Simulation summary

(001)-oriented freestanding β-Ga2O3 (C2/m) film 6 cation layers thick, indexed on a 12.2 × 3.0 × 5.8 Å cell, 2×1 cell, with 1 × (O replaced by 2 F) on each face per 37 Å² cell; r²SCAN+rVV10 (remark: not checked against measurements); surface stress fxx (x along the 6.08 Å cell edge, tensile > 0) 3.27 N/m; surface stress perpendicular to the 6.08 Å cell edge (tensile positive) -0.24 N/m; absolute shear surface stress along the 6.08 Å lattice vector 0.11 N/m